Simulation summary

Hg2SiS4 (I-42m, no. 121) was studied in DFT-PBEsol, where its electron effective mass m* equals 0.19 m₀.
Cu2GeS3 (Cmc21) was studied in DFT (r2SCAN), where its electron effective mass m* equals 0.15 m₀.
Cu2BiSbS2F4 (Amm2, no. 38) was studied in vdW-DF-cx (remark: doubtful: it relaxed to a cell whose proportions differ from the given one's by over 8%), where its electron effective mass m* equals 0.42 m₀.
WMo3Se4Te4 (Cm) was studied in rVV10 (remark: doubtful), where its electron effective mass m* equals 0.63 m₀.
Within DFT (r2SCAN), Sr4CrFeO6 (C2/m, no. 12) (remark: not the ground state; doubtful: the run may have ended in a false, metastable or unconverged electronic or spin state) is found to have an electron effective mass m* of 1.12 m₀.
KHg2AlS4 (I222, no. 23) was studied in r²SCAN+D3(BJ)-ATM, where its electron effective mass m* equals 0.28 m₀.
Within HSE06+D3, As2OS2 (P1, no. 1) is found to have an electron effective mass m* of 0.40 m₀.
BiSb3SeTe5 (Pm) was studied in r²SCAN+D3(BJ) (remark: doubtful: the gap is so narrow that the bands may be inverted), where its electron effective mass m* equals 0.11 m₀.
Rb4KI5 (I4/mmm) was studied in N12, where its electron effective mass m* equals 0.35 m₀.
A sheet of RhClI2 (C2/m) (1 layer) was studied in rVV10, where its electron effective mass m* equals 1.79 m₀.
Within r²SCAN+rVV10, Hf2ZrSn2S10 (Cm) is found to have an electron effective mass m* of 0.54 m₀.
Within DFT (r2SCAN), BeAg2I4 (I-42m, no. 121) is found to have an electron effective mass m* of 0.26 m₀.
Within r²SCAN+D3(BJ), Na2LiPSe4 (I-4, no. 82) is found to have an electron effective mass m* of 0.75 m₀.
Within r²SCAN+D3(BJ), TeSe3O8 (Pm, no. 6) (remark: doubtful) is found to have an electron effective mass m* of 1.83 m₀.
Within DFT (r2SCAN), LaYSc2O8 (Cm, no. 8) is found to have an electron effective mass m* of 1.88 m₀.
KCuTe (P-6m2) was studied in DFT (LDA), where its electron effective mass m* equals 0.09 m₀.
Within r²SCAN-L, Pb4CdTe5 (C2/m) (remark: doubtful) is found to have an electron effective mass m* of 0.16 m₀.
An atomically thin sheet of GaSF (Pnnm, no. 58) (1 layer) was studied in DFT (r2SCAN), where its electron effective mass m* equals 0.36 m₀.
Within DFT-PBEsol, In3Al2AsSb4 (C2, no. 5) (remark: doubtful: the gap is so narrow that the bands may be inverted) is found to have an electron effective mass m* of 0.03 m₀.
Within hybrid DFT (HSE06), TiMnPtAl (F-43m, no. 216) is found to have an electron effective mass m* of 0.98 m₀.
Sc5As3Se3 (Pmm2) was studied in DFT-PBEsol (remark: doubtful), where its electron effective mass m* equals 1.48 m₀.
Within r²SCAN+D3(BJ)-ATM, BaVRuO6 (P312, no. 149) (remark: not the ground state; doubtful) is found to have an electron effective mass m* of 1.39 m₀.
Lu2S2Te (Immm, no. 71) was studied in SG4, where its electron effective mass m* equals 0.32 m₀.
Within DFT (LDA), SrGe2I5Br (Cm, no. 8) is found to have an electron effective mass m* of 0.52 m₀.